Computed values

HSE06 hybrid DFT run on c-indium sesquioxide, In vacancy (VIn), charge +1, spin 1, on the In site with 6 O at a mean 2.19 Å, about C1 symmetry, nucleus: In with 6 O at 2.12 to 2.47 Å, 4.17 Å from the atom with the most spin, mean of 2 alike (remark: a lower, rearranged state exists; the state is in doubt; the isotropic part lacks core polarization) finished: smallest-magnitude principal value of the ¹¹⁵In hyperfine tensor = -15.2 MHz, intermediate-magnitude principal value of the ¹¹⁵In hyperfine tensor = -16.1 MHz, ¹¹⁵In hyperfine A-tensor eigenvalue with the largest absolute value = -16.4 MHz